Simulation summary

## the reaction BHCl* → BH* + Cl* on Ir(111)
optB88-vdW//rev-vdW-DF2 results
remark: the same calculation in rev-vdW-DF2 missed its lab check
activation barrier from the adsorbed reactant: 0.08 eV

## (2×2)-O/Ru(0001) (0.25 ML, hcp hollow), O atom (bonded to S, and to Ru of the surface) of intact adsorbed MeSO3H, coverage 0.99 per nm²
PBEsol ΔSCF on r2SCAN+rVV10 geometries results
remark: its lab check passed, but had no case like this; at best metastable, as a reacted form is lower
core-level O 1s binding energy (from the Fermi level, calibrated to one measured line): 532.03 eV

## Co (P63/mmc, #194), cleavage through a sheet of Cd on Co sites in the (0001) plane, 4.78 Cd per nm² or 1 per 4 primitive cells of the plane, neutral cell, cut between atomic planes 1.98 Å apart
DFT-PBEsol results
rigid separation energy (at a rigid opening of 2.2 Å): 3.984 J/m²
rigid separation energy (rigidly separated, far apart): 4.276 J/m²

## Ta(NMe2)5 adsorbed on Si(100)-(2×1), with one OH and one H on each dimer, and every OH on the same side of the row, coverage 0.85 per nm², intact
rev-vdW-DF2//r2SCAN+rVV10 results
remark: not checked against measurements
adsorption energy (negative if bound): -0.77 eV

## amorphous In-Zn oxide (In:Zn = 1:5), In atom (bonded to 5 O; 3.57 Å from the defect) at an O vacancy holding one H (charge -1; as H on metal; the missing O was bonded to 3 In; nearest metals In at 2.1 Å, In at 2.1 Å, In at 2.3 Å, In at 3.5 Å and Zn at 3.5 Å)
LAK on r2SCAN geometries results
remark: such values missed their lab check, which had only other elements; a learned potential made the glass; it may ionize in a larger cell; metals trap two of the electrons, and in HSE06 such forms are almost never as stable as charge +1
quadrupole coupling C_Q of ¹¹⁵In: -168 MHz

## 4-layer WSe2 with AbA BcB AbA BcB stacking, sites lettered from the bottom, anions in capitals
optB86b-vdW results
remark: not checked against measurements
valence band maximum relative to the vacuum above: -5.090 eV
conduction band minimum relative to the vacuum above: -3.963 eV

## neutral Zn atom interacting with a neutral Cs atom in vacuum, lowest electronic state found, classical scattering by the repulsive part of the potential, Cs striking Zn at rest, by laboratory energy
scalar-relativistic r2SCAN results
remark: not checked against measurements
nuclear stopping cross section (at 303 eV): 627 eV Å²
nuclear stopping cross section (at 910 eV): 1170 eV Å²
nuclear stopping cross section (at 3033 eV): 2190 eV Å²
nuclear stopping cross section (at 9098 eV): 3460 eV Å²

## methylated amorphous SiO2 (a model of SiOCH), with 2.8 Si-CH3 and 1.4 OH per nm², carrying the product of O-H* + Ru(cymene)(chd) → O-Ru(cymene)(chd·H)*, reaction Ru(cymene)(chd·H)* + H2 → RuH(cymene)(chd·H)* + H* (with that H on an atom that held the fragment), 1.45 nm² cell, gas at 10 Pa
transition-state theory on optB88-vdW//r2SCAN+rVV10 results
remark: not checked against measurements; a lower path may exist; one patch of a glass that a learned potential made; the slab may have a lower form; with estimated vibrations
log10 of the rate constant of the reaction from the adsorbed state in s⁻¹ (250 °C): 1.2